Computed values

cobalt disilicide (CoSi2) (Fm-3m), (111) cleavage with C replacing Si atoms at the fracture plane, fluorite (C1) structure, 2.05 C atoms/nm², i.e. 1 per 4 primitive cells of the cleavage plane, no net charge in the cell, fracture between atomic planes separated by 1.53 Å, both surfaces terminated by Si / r2SCAN+rVV10 on r2SCAN geometries (remark: not checked against measurements; r2SCAN probably overstates the clean faces' magnetism) / change in the work of rigid separation from the pure host value, per carbon atom 0.34 eV / rigid-block cohesive strength estimated at the separation of maximum traction in r2SCAN 32.7 GPa / relative change in peak traction compared with the pure crystal, estimated at the r2SCAN peak opening 2.6 %
Ir (Fm-3m), cleavage through a sheet of interstitial C in the (111) plane, 3.91 C per nm² or 1 per 4 primitive cells of the plane, neutral cell, cut between atomic planes 2.22 Å apart / PBEsol on rescaled r2SCAN geometries (remark: not checked against measurements) / change in the work of rigid separation from the pure host value, per carbon atom -1.56 eV / rigid-block cohesive strength estimated at the separation of maximum traction in r2SCAN 39.4 GPa / relative change in peak traction compared with the pure crystal, estimated at the r2SCAN peak opening -12.0 %